1. AlB2-type NbB2 (P6/mmm): r2SCAN meta-GGA lattice parameter a 3.101 angstrom, cell length c 3.325 angstrom, crystallographic density Dx 6.866 g/cc, nearest-neighbor distance averaged over all atoms 2.008 angstrom, shortest interatomic contact 1.791 angstrom [measured: a = 3.089, c = 3.3 Å (ε, AlB2 type), density 6.97 g/cm³ (hexagonal)]